Calculated properties

vdW-DF-C09 gives WHf2N3 (Immm) a calculated band gap of 0.00 eV.

DD-r2SCANH gives defect chalcopyrite Al2CdTe4 (I-4) a calculated band gap of 2.87 eV.